Task: estimate the r2SCAN ΔSCF on r2SCAN+rVV10 geometries result for an F atom (bonded to C; F-C 1.31 Å; one of 2 alike) of intact adsorbed hexafluoroacetylacetone (enol) on fluorinated (001)-oriented m-HfO2 slab with 7.6 bridge-bonded F atoms per nm² (adsorption density 0.95 nm⁻²) (remark: not checked against measurements; one of several forms of this termination; the surface is metastable, as it has a lower form; at best metastable, as a reacted form is lower).
Answer: F 1s binding energy shift with respect to F bonded to C in Hhfac vapor, average of 3 like atoms -0.25 eV, initial-state part of the F 1s shift (relative to F bonded to C in gaseous Hhfac, a mean over 3 such atoms) 0.72 eV and final-state (screening) part of the F 1s shift (relative to F bonded to C in gaseous Hhfac, a mean over 3 such atoms) -0.97 eV

Task: estimate the HSE06 result for the S_O–O_i center in alpha-quartz silica (No. 154) (charge +1, spin 1/2, about C1 symmetry, nucleus: O with 2 Si at 1.62 Å, 3.07 Å from the atom with the most spin).
Answer: isotropic ¹⁷O HFCC -12.3 MHz, ¹⁷O anisotropic HFCC A_aniso (A∥ = A_iso + 2A_aniso) -3.01 MHz, CQ(¹⁷O) -5.25 MHz, electric field gradient asymmetry parameter 0.36, net spin within the atom's Voronoi cell 0.023 electrons and PAW-sphere s spin population of the atom 0.002 electrons